AlGa3Ir2Sc2 (space group No. 8)
functional: r2SCAN
real permittivity ε′ at 633 nm: -2.8
imaginary dielectric function ε2(633 nm): 16

Sc2SeS (space group R-3m)
functional: r2SCAN
real permittivity ε′ at 633 nm: -6.4
imaginary dielectric function ε2(633 nm): 7.1

Hf (space group No. 166)
functional: r2SCAN
real permittivity ε′ at 633 nm: -0.31
imaginary dielectric function ε2(633 nm): 21

Ga3AgLa (space group No. 119)
functional: r2SCAN
real permittivity ε′ at 633 nm: 5.3
imaginary dielectric function ε2(633 nm): 24

PtCaGe (space group No. 14)
functional: r2SCAN
real permittivity ε′ at 633 nm: -0.99
imaginary dielectric function ε2(633 nm): 18

AuBa2S3 (space group No. 71)
functional: r²SCAN+rVV10
real permittivity ε′ at 633 nm: 5.0
imaginary dielectric function ε2(633 nm): 0.93

HgTi (space group No. 123)
functional: r2SCAN
real permittivity ε′ at 633 nm: 2.6
imaginary dielectric function ε2(633 nm): 19

In4Sc (space group No. 87)
functional: r2SCAN
real permittivity ε′ at 633 nm: -11
imaginary dielectric function ε2(633 nm): 30